DFT results

DFT (r2SCAN) run on non-crystalline Ni₀.₆₂Pd₀.₃₁P₀.₀₇ (remark: a learned potential made the glass) finished: volumetric mass density = 9.751 g/cm³, ⟨CN⟩ = 12.1, average bond distance = 2.563 angstrom
r²SCAN+rVV10 run on amorphous Ge26As17Te39Se18 (remark: a learned potential made the glass) finished: volumetric mass density = 5.052 g/cm³, E = 21.9 GPa, ⟨CN⟩ = 2.72, average bond distance = 2.564 angstrom, energy of formation = 0.00295 eV per atom